First-principles data

When a gold atom occupying an aluminum lattice site (AuAl) in α-Al2O3 (total magnetic moment 2 μB for q = 0 and 1 μB for q = -1) is calculated with HISS (remark: this method missed its lab check), the (0/1−) thermodynamic transition level above the valence band edge is 4.21 eV and the (0/1−) thermodynamic transition level below the conduction band edge is 5.24 eV.
We ran r²SCAN with HSE06 band edges on a scandium atom occupying a hafnium lattice site (ScHf) in tetragonal HfO2 (remark: less sure for a partly filled d or f shell; the host's gap may be too narrow; this method missed its lab check) and found that its (1+/1−) thermodynamic transition level above the valence band edge is 1.40 eV and its (1+/1−) thermodynamic transition level below the conduction band edge is 4.97 eV.